Na3Sc2PuTe6 [C2/m] by r2SCAN+rVV10 => mean Bader basin volume (Na) 10.0 Å³, mean Bader basin volume (Sc) 12.1 Å³, mean Bader basin volume (Pu) 22.8 Å³, mean Bader basin volume (Te) 46.7 Å³
CoVSe3 [Ama2] by r2SCAN+rVV10 => mean Bader basin volume (Co) 12.6 Å³, mean Bader basin volume (V) 9.9 Å³, mean Bader basin volume (Se) 27.9 Å³
La2Rh4InSb3 [P-4m2] by r2SCAN meta-GGA => mean Bader basin volume (La) 22.4 Å³, mean Bader basin volume (Rh) 21.4 Å³, mean Bader basin volume (In) 18.8 Å³, mean Bader basin volume (Sb) 22.6 Å³
CaMn5I12 [C2/m] by r2SCAN+U+rVV10 => mean Bader basin volume (Ca) 14.0 Å³, mean Bader basin volume (Mn) 13.7 Å³, mean Bader basin volume (I) 45.5 Å³
Ti5FeSb2 [I4/mcm] by r2SCAN meta-GGA => mean Bader basin volume (Ti) 12.4 Å³, mean Bader basin volume (Fe) 19.2 Å³, mean Bader basin volume (Sb) 28.9 Å³
AgAlCl4 [I-4] by r2SCAN+rVV10 => mean Bader basin volume (Ag) 23.5 Å³, mean Bader basin volume (Al) 4.5 Å³, mean Bader basin volume (Cl) 32.8 Å³
BaRh [Pnma] by r2SCAN meta-GGA => mean Bader basin volume (Ba) 29.7 Å³, mean Bader basin volume (Rh) 30.5 Å³
SrNi10P6 [Pnma] by r2SCAN meta-GGA => mean Bader basin volume (Sr) 18.1 Å³, mean Bader basin volume (Ni) 10.9 Å³, mean Bader basin volume (P) 15.6 Å³
Fe2F5·2H2O [C2/c] by r2SCAN+U => mean Bader basin volume (Fe) 8.3 Å³, mean Bader basin volume (O) 17.2 Å³, mean Bader basin volume (H) 1.9 Å³, mean Bader basin volume (F) 14.3 Å³
9R-BaSiO3 by r2SCAN meta-GGA => mean Bader basin volume (Ba) 20.3 Å³, mean Bader basin volume (Si) 2.7 Å³, mean Bader basin volume (O) 12.1 Å³
EuFe2Al8 [Pbam] by r2SCAN meta-GGA => mean Bader basin volume (Eu) 19.5 Å³, mean Bader basin volume (Fe) 29.8 Å³, mean Bader basin volume (Al) 12.7 Å³
Sr6Pd3Pt [P2_1/m] by r2SCAN meta-GGA => mean Bader basin volume (Sr) 25.9 Å³, mean Bader basin volume (Pd) 43.5 Å³, mean Bader basin volume (Pt) 42.9 Å³
Ti2Cr4Al3C3 [C2/c] by r2SCAN meta-GGA => mean Bader basin volume (Ti) 9.7 Å³, mean Bader basin volume (Cr) 11.2 Å³, mean Bader basin volume (Al) 16.2 Å³, mean Bader basin volume (C) 10.4 Å³
LiAg2ScF6 [P2_1/c] by r2SCAN meta-GGA => mean Bader basin volume (Li) 3.0 Å³, mean Bader basin volume (Ag) 18.0 Å³, mean Bader basin volume (Sc) 7.9 Å³, mean Bader basin volume (F) 12.8 Å³
In2ClF [P21/m] by r2SCAN+rVV10 => mean Bader basin volume (In) 25.6 Å³, mean Bader basin volume (Cl) 29.0 Å³, mean Bader basin volume (F) 14.3 Å³
SrMgAu2Si [I-4m2] by r2SCAN meta-GGA => mean Bader basin volume (Sr) 19.2 Å³, mean Bader basin volume (Mg) 6.3 Å³, mean Bader basin volume (Au) 31.4 Å³, mean Bader basin volume (Si) 19.9 Å³
Fr3GaO3 [C2/m] by r2SCAN+rVV10 => mean Bader basin volume (Fr) 36.2 Å³, mean Bader basin volume (Ga) 9.7 Å³, mean Bader basin volume (O) 17.8 Å³
BaLa2Ti3O10 [Cmcm] by r2SCAN meta-GGA => mean Bader basin volume (Ba) 25.0 Å³, mean Bader basin volume (La) 17.2 Å³, mean Bader basin volume (Ti) 6.9 Å³, mean Bader basin volume (O) 13.3 Å³
ZnGeSe2 [P3m1] by r2SCAN+rVV10 => mean Bader basin volume (Zn) 14.5 Å³, mean Bader basin volume (Ge) 19.0 Å³, mean Bader basin volume (Se) 29.5 Å³
Ce3MnGaS7 [P6_3] by r2SCAN meta-GGA => mean Bader basin volume (Ce) 20.1 Å³, mean Bader basin volume (Mn) 10.8 Å³, mean Bader basin volume (Ga) 11.7 Å³, mean Bader basin volume (S) 26.8 Å³
YRh3Si7 [R-3c] by r2SCAN meta-GGA => mean Bader basin volume (Y) 13.8 Å³, mean Bader basin volume (Rh) 18.7 Å³, mean Bader basin volume (Si) 13.6 Å³
FeTa3S6 [P6_322] by r2SCAN meta-GGA => mean Bader basin volume (Fe) 10.6 Å³, mean Bader basin volume (Ta) 13.0 Å³, mean Bader basin volume (S) 21.3 Å³
NdMo2SbO9 [C2/c] by r2SCAN meta-GGA => mean Bader basin volume (Nd) 16.1 Å³, mean Bader basin volume (Mo) 11.1 Å³, mean Bader basin volume (Sb) 23.0 Å³, mean Bader basin volume (O) 16.8 Å³
Zn2FeRh3O8 [R-3m] by r2SCAN+U => mean Bader basin volume (Zn) 11.0 Å³, mean Bader basin volume (Fe) 7.4 Å³, mean Bader basin volume (Rh) 11.6 Å³, mean Bader basin volume (O) 11.1 Å³